First-principles data

- wurtzite CoO(0001) with 5.7 bridging OH per nm² (a model of cobalt's native oxide) versus amorphous SiO2 with 4.1 OH per nm², initial uptake of tricarbonyl(trimethylenemethane)ruthenium after the inhibitor acetic acid (100 Pa; a layer with a one-molecule gap in each cell wherever it stays), precursor at 10 Pa: transition-state theory on rev-vdW-DF2//r2SCAN+rVV10 (no better than guessing on published processes) (remark: this method missed its lab check on sticking probabilities; first steps on ideal surfaces, not a film's selectivity; one patch of a glass that a learned potential made; the limits are for a further step that takes 1 s or no time; the reference surface relaxed to a lower form; the slab has a lower form; this approach missed its lab check on selectivity; this method nearly closes the oxide's gap; uptake on oxidised Co may be too high) lower bound of log10 of the oxidized-Co-to-SiO₂ uptake-rate ratio at 150 °C -2.9, log10 of the oxidized-Co/SiO₂ uptake rate ratio, upper limit, at 150 °C -1.4
- C₂H₆/β-Si₃N₄(0001) with 6.0 OH and 6.0 NH per nm², coverage 0.67 per nm², intact: r2SCAN+rVV10 (remark: the surface is metastable, as it has a lower form) nearest nonbonded approach of adsorbate H to surface H 2.25 angstrom, largest-magnitude change in C-H bond length on adsorption (signed) 0.004 angstrom, largest C-C bond length change, adsorbed minus free molecule -0.001 angstrom
- GaN, gallium-site calcium complexed with a nitrogen-site vacancy, net spin 0 μB at charge +2 and 1 μB at charge +1: HISS (remark: such values missed their lab check) free-to-bound emission linewidth at 0 K (electron capture in charge state +2) 0.41 eV
- gas-phase reaction Si(CH3)3(OCH3) + Si(NH2)(OSiH3)3 → Si(CH3)3(NHSi(OSiH3)3) + CH3OH, second reactant: a molecular model of an amino group on oxide; surface modeled: silicon oxynitride: PBE0-D3(BJ)//ωB97X-D3(BJ) (remark: not checked against measurements) ΔH‡(298 K) relative to separated reactants on the singlet surface 128.7 kJ mol⁻¹
- wz-Al₀.₆₇Sc₀.₃₃N:Zn,Ti with 4.17% Zn and 4.17% Ti as percentages of all cation sites, stress-free, one quasi-random Al28Sc16Ti2Zn2N48 cell: r2SCAN longitudinal acoustic velocity along c (open circuit) 8.46 km/s
- cleavage of the Si–O bond by aqueous OH⁻ in the Si(OH)₃-OSi(OH)₃ cluster model of SiO₂, 2 further explicit waters, etchant at 1 mol/L, associative path: ωB97M-V/SMD//B3LYP-D4 (remark: this method missed its lab check) Δ‡G at 25 °C (greatest increase from the reactants or any preceding local minimum) 44.0 kJ mol⁻¹, per-bond log10 TST rate (rate in s⁻¹) for 1 M etchant at T = 25 °C 5.1
- hexafluorobutadiene adsorbed on bare NiSi(010), in the setting Pnma, whose b is the shortest axis, coverage 0.89 per nm², reacted: split into C4F5 (on Ni and Si) and F (on Si), 1 C-F bond opened: r2SCAN+rVV10 (remark: not checked against measurements; the thin slab distorts; the surface is metastable, as it has a lower form; other products may be lower) reactive adsorption energy E_ads vs. gas-phase adsorbate (more negative = stronger binding) -4.71 eV
- amorphous In-Zn oxide (In:Zn = 1:1), O atom (bonded to 3 In and 1 Zn at 1.93 to 2.27 Å), defect-free, quenched sample 3: HSE06 on r2SCAN geometries (remark: such values missed their lab check; a learned potential made the glass) electric quadrupole coupling constant C_Q of the O-17 nucleus 2.16 MHz
- amorphous InGaZnO₄ cooled from the melt at 270 K/ps, Zn atom (neighbours O at 1.94, 1.97, 1.99 and 2.04 Å; nearest metal Ga at 2.80 Å; 5.52 Å from the defect) at an O vacancy holding one H (charge 0; as H on metal; the missing O was bonded to 1 In, 1 Ga and 2 Zn; nearest metals Ga at 1.9 Å, Zn at 2.4 Å, Zn at 2.5 Å, In at 2.9 Å and Ga at 3.4 Å): LAK on r2SCAN geometries (remark: not checked against measurements; a learned potential made the glass; the isotropic part lacks core polarization; this form is never the stable one in HSE06) A_iso(⁶⁷Zn) -9.7 MHz, smallest-magnitude principal value of the ⁶⁷Zn hyperfine tensor -5.2 MHz, intermediate-magnitude principal value of the ⁶⁷Zn hyperfine tensor -11.5 MHz, principal ⁶⁷Zn HFCC (largest in magnitude) -12.4 MHz
- gaseous ReI4⁻, quintet, anion of: rhenium tetraiodide: ωB97X-D3(BJ) Re–I distance (center to ligand) 2.629 angstrom, smallest I–Re–I valence angle 94 degrees, largest ∠I–Re–I 151 degrees
- Mg in place of one Si atom 4.5 Å below the Si-terminated CoSi2(111) surface: BEEF-vdW on rescaled rev-vdW-DF2 geometries (remark: the same calculation in rev-vdW-DF2 missed its lab check on pure metals; the thin clean slab is slightly more stable with its upper planes slid) E_f(Mg_Si) with respect to solid Mg and Si 1.22 eV, segregation energy E_seg with respect to the same type of site at a depth of 6.1 Å (negative if this site is favoured) 0.01 eV
- wurtzite GaN with Li on 8.33% of the cation sites and Nb on 8.33% of the cation sites, stress-free, one quasi-random Ga40Li4Nb4N48 cell, single domain: r2SCAN+rVV10 (remark: this method missed its lab check) d33 piezoelectric coefficient 4.2 pm/V, d31 piezoelectric coefficient -2.0 pm/V, d15 piezoelectric coefficient -2.8 pm/V, thin-film piezoelectric coefficient d33,f along c, substrate-clamped 2.97 pm/V
- SiO₂ (No. 152), α-quartz structure, in biaxial tension in (0001), equal strains in the plane, free along its normal: r2SCAN average biaxial true stress at 6.2% equibiaxial strain 4.95 GPa, average biaxial true stress at 6.5% equibiaxial strain 5.32 GPa, average biaxial true stress at 7% equibiaxial strain 6.01 GPa, average biaxial true stress at 8% equibiaxial strain 7.48 GPa, average biaxial true stress at 10% equibiaxial strain 10.4 GPa, average biaxial true stress at 12% equibiaxial strain 13.3 GPa
- amorphous HfO₂ surface with OH at an areal density of 6.7 nm⁻², C atom (bonded to H, 2 C and Mg; one of 6 alike) of intact adsorbed MgCp2, coverage 0.84 per nm²: HSE06 ΔSCF on r2SCAN+rVV10 geometries (remark: its lab check passed, but had no case like this; one small patch, and a learned potential made the glass; partly dissociated, with a bond stretched by over 18%) carbon 1s ionisation energy referred to the adsorbate-free surface's vacuum level after calibration against a single measured line 288.06 eV
- pristine Cu(111), reaction Hf(OiPr)4 → C12H27HfO4* + H* (by C-H scission; Hf(OiPr)4 = tetraisopropoxohafnium) at a full inhibitor layer of aniline (bound by aniline → C6H6N* + ½ H2; 5.4 per nm²), less one molecule per cell,, 1.48 nm² cell: r2SCAN+rVV10 (remark: not checked against measurements) E_TS − E(separated reactants) 0.76 eV, barrier height measured from the adsorbed state 1.63 eV, ΔE_TS, inhibited minus uninhibited surface, each at its best site 1.78 eV, energy of the adsorbed products relative to the separated reactants 0.17 eV
- Mo (No. 229), randomly distributed P_Mo substitutional defects, 12.0 per 100 lattice sites: LDA on PBEsol geometries density of states at the Fermi level 0.63 states/(eV atom)
- substitutional molybdenum on an titanium site in a-TiN, mean over sites: PBEsol on r2SCAN geometries (remark: not checked against measurements; a learned potential made the glass; the electronic state varies in some hops; sites were chosen for an easy hop of the host's atom) migration energy for exchange with a neighbouring Ti vacancy 1.97 eV, Q − Q_self for the vacancy hop, with Ti as the self-diffusing atom (barrier difference less binding) 0.50 eV
- polar orthorhombic (Pca21) Hf0.5Zr0.5O2 with Yb on 12.5% of the cation sites and compensating vacancies on 3.12% of the O sites, stress-free, one quasi-random Hf14Zr14Yb4O62 cell, single domain, axis 1 the long one and 3 along the polarization as counted from fluorite: HSE06 (remark: not checked against measurements) d31 piezoelectric coefficient 1.5 pm/V, d32 piezoelectric coefficient -2.9 pm/V, d15 piezoelectric coefficient 3.2 pm/V, d24 piezoelectric coefficient 8.9 pm/V
- Cl adsorbed on clean Al(110), coverage 4.4 nm⁻², reaction 1/2 Cl2(g) → Cl(surface), 0.90 nm² cell: r2SCAN+rVV10 (remark: this method missed its lab check) mean ΔE_rxn from zero up to this coverage -2.51 eV, mean energy of reaction for raising the coverage from 2.2 per nm² to this value -2.47 eV
- dissociative attachment process e + CrO₂H₂ → H⁻ + CrO₂H in the gas phase: r2SCAN-D4//ωB97X-D3(BJ) (remark: not checked against measurements; the double hybrid and the other functionals disagree) thermochemical threshold at 0 K 1.66 eV
- amorphous TiO2 with 4.1 OH per nm², reaction MoO2(acac)2 → MoO2(acac)* + acac* (MoO2(acac)2 = bis(acetylacetonato)dioxomolybdenum), 1.46 nm² cell: rev-vdW-DF2//r2SCAN+rVV10 (remark: not checked against measurements; one patch of a glass that a learned potential made) energy of the adsorbed products relative to the separated reactants -1.64 eV
- amorphous mixed oxide of indium, gallium and zinc in the atomic proportions 5:1:3, In atom (bonded to 5 O and 1 H; to 6 O without the defect; 2.30 Å from the defect) at an O vacancy holding one H (charge +1; as H on metal; the missing O was bonded to 2 In, 1 Ga and 1 Zn; nearest metals Ga at 2.0 Å, In at 2.3 Å, In at 2.5 Å, Zn at 2.5 Å and In at 3.4 Å): r2SCAN (remark: not checked against measurements; a learned potential made the glass; without the cell's charged background, about 0.2 eV higher per unit of positive charge; with the core hole its sign may differ) initial-state contribution to the In 1s binding energy shift from the average over In atoms in the defect-free film 0.14 eV, defect-induced initial-state shift in the In 1s binding energy of the same atom 0.23 eV
- electron-induced loss of a singly charged hydrogen cation from gas-phase RuH₂(CO) leaving neutral RuH(CO) and 2 free electrons: B2GP-PLYP-D3(BJ)//ωB97X-D3(BJ) (remark: not checked against measurements) thermochemical threshold at 0 K 16.45 eV
- adlayer of NiCp on Si-terminated NiSi2(111), 1.54 nm² cell: optB88-vdW//rev-vdW-DF2 (remark: not checked against measurements) adlayer formation energy per adsorbate at 0.7/nm², with bulk Ni, gaseous CH₄ and gaseous H₂ as reference states 4.64 eV, adlayer formation energy per adsorbate at 1.3/nm², with bulk Ni, gaseous CH₄ and gaseous H₂ as reference states 4.61 eV, adlayer formation energy per adsorbate at 2.0/nm², with bulk Ni, gaseous CH₄ and gaseous H₂ as reference states 4.62 eV, adlayer formation energy per adsorbate at 2.6/nm², with bulk Ni, gaseous CH₄ and gaseous H₂ as reference states 4.58 eV, adlayer formation energy per adsorbate at 3.9/nm², with bulk Ni, gaseous CH₄ and gaseous H₂ as reference states 5.20 eV
- tricarbonyl(2,3-dimethylbutadiene)ruthenium adsorbed on Ru(0001), with a full layer of H in fcc hollows, coverage 0.99 per nm², intact: r2SCAN+rVV10 (remark: not checked against measurements) adsorption energy (negative if bound) -0.69 eV
- elementary step Al(C₂H₅)₂* + TaF₅* → Al(C₂H₅)₂F* + TaF₄* on Al-terminated Al₃Ta(110): optB88-vdW//rev-vdW-DF2 (remark: this method puts whole depositions too far uphill) Δ_rE for separately adsorbed species -0.75 eV
- amorphous mixed oxide of indium, gallium and zinc in the atomic proportions 1:3:6, Zn atom (with a share of the trapped electrons; neighbours O at 1.96, 1.98 and 2.03 Å; nearest metal Ga at 2.52 Å; 1.53 Å from the defect) at an O vacancy (charge 0; the missing O was bonded to 1 Ga and 3 Zn; nearest metals Zn at 1.5 Å, Ga at 1.5 Å, Zn at 2.0 Å, Zn at 2.3 Å and Zn at 3.4 Å): HSE06 ΔSCF on r2SCAN geometries (remark: not checked against measurements; a learned potential made the glass) core-electron binding energy shift ΔCEBE of Zn 2p from the Zn mean in the defect-free film -0.13 eV
- 4H-SiC, carbon-site chlorine complexed with an interstitial oxygen atom, in its lowest form at each charge: r2SCAN (remark: not checked against measurements) minimum principal component of the elastic dipole tensor for q = 0 (positive = expansive) 22.2 eV, middle principal value of the elastic dipole tensor P_ij at q = 0 (positive = expands the crystal) 27.1 eV, largest principal value of the elastic dipole tensor in charge state 0 (positive for lattice expansion) 32.2 eV
- TiN(111) capped by 1 ML O in the next-layer N positions, with one in three O bearing H, reaction O-H* + Ru(tmm)(CO)3 → O-Ru(CO)3(tmm·H)* (Ru(tmm)(CO)3 = tricarbonyl(trimethylenemethane)ruthenium) at a full inhibitor layer of trimethoxy(propyl)silane (bound by Si(nPr)(OMe)3 + H* → SiC5H13O2* + CH4O; 1.8 per nm²), less one molecule per cell,, 1.62 nm² cell, gas at 10 Pa: transition-state theory on r2SCAN+rVV10 (remark: not checked against measurements; from a constrained structure, not a true saddle; the product can fall back, so it assumes a further step that takes 1 s; with estimated vibrations) log10 of the site-normalised net rate (s⁻¹) at 150 °C, parallel reactions not considered -6.4, log10 of the site-normalised net rate (s⁻¹) at 250 °C, parallel reactions not considered -7.8, log10 of the site-normalised net rate (s⁻¹) at 350 °C, parallel reactions not considered -8.8
- polar orthorhombic ZrO₂ (space group 29) with cation-site Al at 6.25% and compensating O vacancies on 1.56% of the O sublattice, (001) film at 0% biaxial strain, one quasi-random Zr30Al2O63 cell, lowest unconstrained path found for polarization reversal in 32 formula units: r2SCAN+rVV10 transition-state cell volume normalized per cation site 33.66 Å^3, computed band gap (at the transition state) 3.97 eV
- gaseous PFBr⁺, singlet, cation of: bromofluorophosphorus: ωB97X-D3(BJ) vibrational wavenumber in the harmonic approximation (mode 1 out of 3, lowest first) 282 cm^-1, vibrational wavenumber in the harmonic approximation (mode 2 out of 3, lowest first) 555 cm^-1, vibrational wavenumber in the harmonic approximation (mode 3 out of 3, lowest first) 991 cm^-1
- electron-induced loss of a singly charged oxygen cation from gas-phase COCl₂ leaving neutral CCl₂ and 2 free electrons: B2GP-PLYP-D3(BJ)//ωB97X-D3(BJ) (remark: not checked against measurements) thermochemical threshold at 0 K 20.83 eV